DFT results

- KSnH (space group Ama2, no. 40): PET-OMAD-S (machine-learned potential) formation energy -0.22 eV/atom
- BaScSiF (space group P4/nmm, no. 129): PBEsol formation energy -1.76 eV/atom
- Ni<sub>2</sub>AuAg (space group Fm-3m, no. 225): MACE-MPA-0 (machine-learned potential) formation energy 0.21 eV/atom
- ordered In<sub>0.5</sub>Ga<sub>0.5</sub>Se (space group R3m, no. 160): AM05 formation energy -0.42 eV/atom
- Y3ZnAl3Si2 (space group P-62m): HSE06 formation energy -0.66 eV/atom
- monoclinic wolframite ScNbO<sub>4</sub>: PBEsol formation energy -3.20 eV/atom
- PdNb<sub>2</sub>S<sub>4</sub>Se<sub>2</sub> (space group C2/m, no. 12): r2SCAN (remark: doubtful: it includes the strain energy of another functional's geometry) formation energy -0.93 eV/atom
- KBrF<sub>6</sub> (space group R-3m, no. 166): PET-MAD-S 1.6 (machine-learned potential) formation energy -1.61 eV/atom
- Al<sub>3</sub>W<sub>2</sub>Mo (space group P2/m, no. 10): RPA@r2SCAN formation energy 0.04 eV/atom
- Zr<sub>6</sub>ScGa<sub>2</sub>O<sub>3</sub> (space group C2/m, no. 12): PBEsol formation energy -1.43 eV/atom
- MgY<sub>3</sub>O (space group Pmmm, no. 47): r2SCAN+D3(BJ) formation energy -1.27 eV/atom
- NaTlS<sub>2</sub> (space group R-3m, no. 166): BEEF-vdW formation energy -0.58 eV/atom
- Ag<sub>2</sub>ZnSiO<sub>4</sub> (space group I-42m, no. 121): r2SCAN formation energy -1.58 eV/atom
- AuIn<sub>2</sub>Ag<sub>2</sub>Sb (space group R-3m, no. 166): PBEsol formation energy -0.03 eV/atom
- ZrCuIn<sub>5</sub> (space group P4/mmm, no. 123): mBEEF (remark: doubtful: it includes the strain energy of another functional's geometry) formation energy -0.16 eV/atom
- SrFeCoP<sub>2</sub> (space group I-4m2, no. 119): r2SCAN formation energy -0.81 eV/atom